Calculated properties

With r²SCAN, we obtain for NaSbS2 (sodium antimony disulfide) [Cc, No. 9] a magnetic moment of 0.00 μB/atom.

With r²SCANh, we obtain for NbMoO5(OH) [P1, No. 1] a volume of 12.2 Å³/atom.

Calculations on Ga2GeI2 [I-4m2, No. 119] with r²SCAN+rVV10 yield a formation energy of -0.32 eV/atom.

Calculations on Cs4Br9Cl3 [Pm, No. 6] (gap: HSE06, wavelength: 589, thickness: 500) with r²SCAN+rVV10 with independent particles and HSE06's gap, at 589 nm yield a refractive index at 589 nm, if that lies below the direct gap of 2.11 and a birefringence at 589 nm, if that lies below the direct gap of 0.758.